Simulation summary

r2SCAN run on Cr2Co21B6 (space group Fm-3m, cubic) finished: free-carrier plasma frequency = 3.21 eV, rms band velocity at the Fermi level = 1.98 ×10⁵ m/s, resistivity–mean free path product (ρλ) = 13.1 ×10⁻¹⁶ Ω m², transport spin polarization = 63 %
r2SCAN run on Zr6RhIn2 (space group P-62m) finished: free-carrier plasma frequency = 3.27 eV, rms band velocity at the Fermi level = 2.92 ×10⁵ m/s, resistivity–mean free path product (ρλ) = 15.9 ×10⁻¹⁶ Ω m², plasma frequency along the direction where it is lowest = 1.88 eV, ωp,max = 4.99 eV, product of bulk resistivity and mean free path (ρ0λ) along the optimal axis = 8.01 ×10⁻¹⁶ Ω m²
r2SCAN run on La2CoAuN (space group P4/mmm, tetragonal) finished: free-carrier plasma frequency = 3.38 eV, rms band velocity at the Fermi level = 4.07 ×10⁵ m/s, resistivity–mean free path product (ρλ) = 18.8 ×10⁻¹⁶ Ω m², plasma frequency along the direction where it is lowest = 3.08 eV, ωp,max = 3.90 eV, product of bulk resistivity and mean free path (ρ0λ) along the optimal axis = 13.9 ×10⁻¹⁶ Ω m²
r2SCAN run on ZrRu5Ga4 (space group P4/mmm, tetragonal) finished: free-carrier plasma frequency = 5.36 eV, rms band velocity at the Fermi level = 4.96 ×10⁵ m/s, resistivity–mean free path product (ρλ) = 9.93 ×10⁻¹⁶ Ω m², plasma frequency along the direction where it is lowest = 3.82 eV, ωp,max = 5.98 eV, product of bulk resistivity and mean free path (ρ0λ) along the optimal axis = 8.13 ×10⁻¹⁶ Ω m²
r2SCAN run on Sc3Rh2Ag (space group P4/mmm, tetragonal) finished: free-carrier plasma frequency = 4.75 eV, rms band velocity at the Fermi level = 5.60 ×10⁵ m/s, resistivity–mean free path product (ρλ) = 12.8 ×10⁻¹⁶ Ω m², plasma frequency along the direction where it is lowest = 4.50 eV, ωp,max = 5.22 eV, product of bulk resistivity and mean free path (ρ0λ) along the optimal axis = 11.4 ×10⁻¹⁶ Ω m²
r2SCAN run on CaSc4Rh5 (space group P4/mmm, tetragonal) finished: free-carrier plasma frequency = 4.52 eV, rms band velocity at the Fermi level = 7.13 ×10⁵ m/s, resistivity–mean free path product (ρλ) = 18.6 ×10⁻¹⁶ Ω m², plasma frequency along the direction where it is lowest = 4.41 eV, ωp,max = 4.74 eV, product of bulk resistivity and mean free path (ρ0λ) along the optimal axis = 17.4 ×10⁻¹⁶ Ω m²
r2SCAN run on Mg3Au2Ga2 (space group Cmmm) finished: free-carrier plasma frequency = 7.66 eV, rms band velocity at the Fermi level = 11.8 ×10⁵ m/s, resistivity–mean free path product (ρλ) = 10.4 ×10⁻¹⁶ Ω m², plasma frequency along the direction where it is lowest = 7.42 eV, ωp,max = 8.02 eV, product of bulk resistivity and mean free path (ρ0λ) along the optimal axis = 9.71 ×10⁻¹⁶ Ω m²
r2SCAN run on Y3NiIn3Ga2 (space group P-62m, hexagonal) finished: free-carrier plasma frequency = 2.42 eV, rms band velocity at the Fermi level = 4.18 ×10⁵ m/s, resistivity–mean free path product (ρλ) = 36.5 ×10⁻¹⁶ Ω m², plasma frequency along the direction where it is lowest = 2.40 eV, ωp,max = 2.44 eV, product of bulk resistivity and mean free path (ρ0λ) along the optimal axis = 33.9 ×10⁻¹⁶ Ω m²